{"formula": "low-density a-InGaZnO₄ model with ρ = 4.75 g·cm⁻³", "case": "O atom (bonded to 1 Ga and 2 Zn at 1.83 to 1.99 Å), defect-free, melt-quenched sample 8", "xc": "DFT-r2SCAN", "remark": "such values missed their lab check; a learned potential made the glass; the sign means little, as η is near 1", "¹⁷O quadrupolar coupling constant C_Q [MHz]": 5.00, "electric-field-gradient (EFG) asymmetry η": 0.96}